pristine (-111) facet of m-HfO2, F atom (in C4F5; bonded to C; F-C 1.38 Å; one of 2 alike) of reacted hexafluorobutadiene (split into C4F5 (on Hf and O) and F (on Hf)), surface coverage 0.76 nm⁻² by r2SCAN ΔSCF on r2SCAN+rVV10 geometries (remark: not checked against measurements; other products may be lower) → gas-phase-referenced F 1s CLS (C4F6, F bonded to C, F–C 1.31 Å) -2.73 eV, initial-state part of the F 1s shift (relative to F bonded to C in gaseous C4F6, F-C 1.31 Å) -1.37 eV, final-state (screening) part of the F 1s shift (relative to F bonded to C in gaseous C4F6, F-C 1.31 Å) -1.36 eV
a-Al2O3 functionalized with OH at 7.2 groups/nm², F atom (bonded to C; one of 6 alike) of intact adsorbed hexafluoroacetylacetone (enol), surface coverage 0.90 nm⁻² by HSE06 ΔSCF on r2SCAN+rVV10 geometries (remark: not checked against measurements; one small patch, and a learned potential made the glass; the surface is metastable, as it has a lower form) → core-level F 1s binding-energy shift relative to F bonded to C in gaseous Hhfac, a mean over 6 such atoms -0.78 eV